Simulation summary

| compound | space group | case | theory | remark | result |
|---|---|---|---|---|---|
| w-Al0.75Sc0.25N:Lu with Lu at 4.17% of cation sites | - | fully relaxed Al34Sc12Lu2N48 supercell, one special quasi-random structure | r2SCAN+rVV10 | - | volume per cation site 22.88 Å³; c/a ratio 1.546; mean internal parameter u 0.3922 |
| unsupported MgO(100) film (NaCl structure, Fm-3m, 8 cation layers) | - | 2×2 supercell, 4 HF adsorbed on each surface per 35 Å² cell | r2SCAN+rVV10 | the same calculation in HSE06 missed its lab check; it may have no barrier to the lower form; sensitive to the arrangement of H; only metastable; the k-mesh can miss a band edge | ionisation energy (from the bulk band edge, face with the higher vacuum level) 8.72 eV; ionisation energy (from the bulk band edge, face with the lower vacuum level) 6.35 eV |
| gaseous CH3CH2CH2CHSH | - | - | ωB97M-V//ωB97X-D3(BJ) | not checked against measurements | adiabatic electron affinity 0.61 eV |
| HfO2/SiO2 (IL)/Si(110) | - | O atom (bonded to 2 Si at 1.61 to 1.63 Å with an angle of 135°; 2.6 Å into the amorphous SiO2 from the SiO2/HfO2 interface nearest the channel's lower face) in a stack | HSE06 ΔSCF | atoms' shifts narrowly missed their lab check; one small model of the interface | core-level O 1s binding-energy shift (relative to the mean line inside the amorphous SiO2 on the channel's upper face) 0.12 eV |
| wurtzite gallium nitride | - | N interstitial, charge 0, spin 1/2, about Cs symmetry, nucleus: Ga with 4 N at 1.97 to 2.07 Å, 3.41 Å from the atom with the most spin | r2SCAN on HSE06 geometries | - | quadrupole coupling eQVzz/h of ⁶⁹Ga 16.5 MHz; net spin on the atom (in its Voronoi cell) -0.003 electrons |
| OH-terminated amorphous Al2O3 (7.2 OH nm⁻²) | - | reaction O-H* + MoO2Cl2 → O-MoO2Cl* + HCl at a full inhibitor layer of dichlorodimethylsilane (bound by SiMe2Cl2 + H* → SiC2H6Cl* + HCl; 3.6 per nm²), less one molecule per cell,, 10 Pa gas pressure, 1.11 nm² cell | transition-state theory on optB88-vdW//r2SCAN+rVV10 | not checked against measurements; one patch of a glass that a learned potential made; the slab has a lower form; with estimated vibrations | log10 of the net rate per site in s⁻¹, ignoring competing reactions (250 °C) -6.5; log10 of the net rate per site in s⁻¹, ignoring competing reactions (400 °C) -5.3; log10 of the net rate per site in s⁻¹, ignoring competing reactions (550 °C) -4.5 |
| Al + Sb system (two neutral atoms in free space) | - | lowest-lying state found, unrestricted orbitals | scalar-relativistic r2SCAN | - | net number of unpaired spins (1.2 Å apart) 0.00; net number of unpaired spins (1.3 Å apart) 0.00; net number of unpaired spins (1.4 Å apart) 0.00; net number of unpaired spins (1.5 Å apart) 0.00; net number of unpaired spins (1.6 Å apart) 0.00; net number of unpaired spins (1.8 Å apart) 0.00 |
| CHCHC on O-precovered Ir(111) (3.9 O/nm²) | - | cell cross-section 1.03 nm^2 | rev-vdW-DF2 | - | net Bader charge on the adsorbate -0.47 e; work function change on adsorption -0.56 eV; highest harmonic wavenumber of the adsorbate 3050 cm-1 |
| orthorhombic Sr2Pt2Cd intermetallic | Immm, no. 71 | r²SCAN geometry, a < b < c setting | HSE06 + Boltzmann transport with a constant relaxation time | the same calculation in r2SCAN missed its lab check on Hall coefficients for a constant mean free path; a component's sign depends on the scattering that is assumed | ordinary weak-field Hall coefficient at 295 K (negative if electron-like) (field along a) -0.152 ×10⁻¹⁰ m³/C; ordinary weak-field Hall coefficient at 295 K (negative if electron-like) (field along b) -1.35 ×10⁻¹⁰ m³/C; ordinary weak-field Hall coefficient at 295 K (negative if electron-like) (field along c) 0.271 ×10⁻¹⁰ m³/C; ordinary weak-field Hall coefficient at 295 K (negative if electron-like) (averaged over directions) -0.411 ×10⁻¹⁰ m³/C |
| H-terminated Si0.5Ge0.5(100)-(2×1) surface with one H per dimer atom | - | etch step (*Ge)GeF3 + HF(g) → *GeH + GeF4(g) (HF breaking the last Ge-Ge back bond; once the site has reacted with 2 HF), 1.22 nm^2 surface supercell | transition-state theory on ωB97M-V//r2SCAN+rVV10 | r2SCAN+rVV10 missed its lab check on barriers; a lower path may exist; one random arrangement of the alloy | log10 of the rate of crossing the barrier in s⁻¹ (from the gas at 1 Torr, per free site, 25 °C) -30.0; log10 of the rate of crossing the barrier in s⁻¹ (from the gas at 1 Torr, per free site, 250 °C) -16.1; log10 of the rate of crossing the barrier in s⁻¹ (from the gas at 1 Torr, per free site, 600 °C) -8.5; log10 of the rate constant of crossing the barrier in s⁻¹ (from the adsorbed state, 25 °C) -26.4; log10 of the rate constant of crossing the barrier in s⁻¹ (from the adsorbed state, 250 °C) -9.9; log10 of the rate constant of crossing the barrier in s⁻¹ (from the adsorbed state, 600 °C) -1.1 |
| bare anatase TiO2(101) | - | surface O atom (bonded to Ti, and to Mo of the adsorbate; 0.3 Å above the adsorbate-free surface's top heavy atom) beside reacted MoF6 (split into F5Mo (on O and Ti) and F (on Ti)), coverage 0.86 per nm² | r2SCAN+rVV10 | other products may be lower | bond length O-Ti 2.11 Å; bond length O-Mo (to the adsorbate) 1.73 Å |
| clean W(110) vs. a-Si3N4, σ(NH2) = 4.3 nm⁻², σ(NH) = 4.3 nm⁻² | - | initial uptake of MoCl5 after the inhibitor N,N-dimethylaniline (100 Pa; a full layer wherever it stays), partial pressure of the precursor: 10 Pa | transition-state theory on optB88-vdW//r2SCAN+rVV10 (no better than guessing on published processes) | r2SCAN+rVV10 missed its lab check on sticking probabilities; first steps on ideal surfaces, not a film's selectivity; one patch of a glass that a learned potential made; the slab has a lower form; this approach missed its lab check on selectivity; uptake on Si3N4 may be too high; uptake on W(110) may be too high | log10 of the uptake rate on W(110) over that on Si3N4 (250 °C) 0.0; log10 of the uptake rate on W(110) over that on Si3N4 (400 °C) 0.0 |
| the aqueous cleavage of the Ge-H bond of GeH2(SiH3)-H (a cluster model of SiGe) by HF2⁻ | - | 3 further explicit waters, etchant at 1 mol/L, direct path with no adduct | ωB97M-V/C-PCM//B3LYP-D4 | this method missed its lab check; ωB97M-V's barriers for Ge and SiGe are far above those from measured etch rates | Gibbs energy barrier at 25 °C (largest rise from the reactants or any minimum reached first) 133.1 kJ/mol; log10 of the Eyring rate per bond in s⁻¹ (25 °C, 1 mol/L of etchant) -10.5 |
| the aqueous cleavage of the Si-N bond of Si(NH2)2F-NHSiH3 (a cluster model of silicon nitride) by HF with H3O⁺ | - | 3 further explicit waters, etchant at 1 mol/L, its parts already together, an alternative to the lowest path found, associative path | LC-ωPBE-D3(BJ)/SMD//B3LYP-D4 | this method missed its lab check; ωB97M-V's Si-N barriers are far below those from measured etch rates | Gibbs energy barrier at 25 °C (largest rise from the reactants or any minimum reached first) 34.0 kJ/mol |
| amorphous InGaZnO_x (In/Ga/Zn molar ratio 3/1/2) | - | O atom (bonded to 1 In, 1 Ga and 1 Zn at 1.83 to 2.07 Å), defect-free quenched configuration #1 | r2SCAN with semicore states | such values missed their lab check; a learned potential made the glass | quadrupole coupling C_Q of ¹⁷O 4.95 MHz |
| rhombohedral Pb2ZrTiO6 (PZT 50/50) | R3m, no. 160 | W at an interstitial site | DFT-HSE06 | - | distance from the W atom to its nearest neighbour, O (charge +6) 1.84 Å; distance from the W atom to its nearest neighbour, O (charge +4) 1.85 Å; distance from the W atom to its nearest neighbour, O (charge +3) 1.86 Å; distance from the W atom to its nearest neighbour, O (charge +2) 2.03 Å; distance from the W atom to its nearest neighbour, O (charge +1) 2.08 Å; distance from the W atom to its nearest neighbour, O (charge 0) 2.11 Å |
| SiClI(ads) → SiCl(ads) + I(ads) on Si-terminated tetragonal WSi2(112) | - | - | harmonic transition-state theory on RPBE//rev-vdW-DF2 | the saddle is mainly another motion than the bond's breaking | log10 of the forward rate constant in s⁻¹ (200 °C) 11.5; log10 of the forward rate constant in s⁻¹ (300 °C) 11.6; log10 of the forward rate constant in s⁻¹ (400 °C) 11.7; log10 of the backward rate constant in s⁻¹ (300 °C, per site at unit coverages) 8.0 |
| substitutional Sn on the Se site in freestanding 1T-SnSe2 monolayer | - | - | r2SCAN+rVV10 | such values missed their lab check | transition level above valence band (+1/0) 0.57 eV; transition level below conduction band (+1/0) 0.53 eV; transition level relative to the vacuum level (+1/0) -5.77 eV |
| BPSG oxide with atomic ratios B/Si = 3/14 and P/Si = 2/14 (simulation cell Si28B6P4O75) | - | one HCl molecule, bottleneck in one cell, ring of 5 Si + 1 B + 1 P + 7 O, center 2.22 Å from the closest atom of the pristine glass, closest contact d(H–O) = 2.19 Å | transition-state theory on r2SCAN+rVV10 | not checked against measurements; the glass is a bond-switching model; may hold only below about 10^4 Pa; for the intact gas, which may also react with the glass; uncertain by an order of magnitude or more; a real film may be far more permeable | log10 of the permeability in mol/(m s Pa) (that cell's, dilute gas, 25 °C) -32.1 |
| reaction Me-amd* → CH3NC(CH3)NCH2* + H* on Al/Sc-terminated Al3Sc(111) | - | Me-amd: N,N'-dimethylacetamidinate | harmonic transition-state theory on RPBE//rev-vdW-DF2 | - | log10 of the forward rate constant in s⁻¹ (200 °C) 2.0; log10 of the forward rate constant in s⁻¹ (300 °C) 3.9; log10 of the forward rate constant in s⁻¹ (400 °C) 5.2; log10 of the backward rate constant in s⁻¹ (300 °C, per site at unit coverages) 0.1 |
| O_Bi defect in a free-standing BiOCl monolayer | - | - | r2SCAN+rVV10 | the same atoms are lower as another defect; such values missed their lab check | transition level above valence band (+2/0) -0.19 eV; transition level below conduction band (+2/0) 3.38 eV; transition level relative to the vacuum level (+2/0) -7.90 eV |
| monoclinic InGaZnO4 (IGZO) | P2/m, no. 10 | pair made of Hf replacing In and a Zn vacancy, cation-ordered supercell, global-minimum configuration found per charge state | DFT-HSE06 | not checked against measurements | lowest principal value of the elastic dipole (positive if it expands the crystal) (charge -1, Fermi level at the valence band top) -5.7 eV; middle principal value of the elastic dipole (positive if it expands the crystal) (charge -1, Fermi level at the valence band top) -0.2 eV; highest principal value of the elastic dipole (positive if it expands the crystal) (charge -1, Fermi level at the valence band top) 2.6 eV |
| Pd + Pb system (two neutral atoms in free space) | - | head-on impact, CM-frame energies, lowest electronic state obtained | scalar-relativistic CCSD(T) | not checked against measurements; lacks spin-orbit coupling, which matters here | distance of closest approach (at 1 eV) 1.971 Å; distance of closest approach (at 3 eV) 1.894 Å; distance of closest approach (at 10 eV) 1.738 Å; distance of closest approach (at 30 eV) 1.536 Å; distance of closest approach (at 100 eV) 1.270 Å |
| CoSi2 (cobalt disilicide) | - | open step edge parallel to [11-2] between (111) terraces, fluorite structure, unreconstructed, terrace ending in a whole Si-Co-Si layer, one layer high, from the vicinal (153) surface with terraces 5.6 Å wide, second lowest-energy edge termination in PBEsol at midway chemical potentials, whose least coordinated atom is Si with 5 neighbours, stoichiometric, for the Si atom with 9 neighbours within 2.76 Å | DFT-PBEsol | - | outward displacement from the bulk site (normal to the vicinal surface) 0.02 Å; mean change in its bond lengths from the bulk -0.2 % |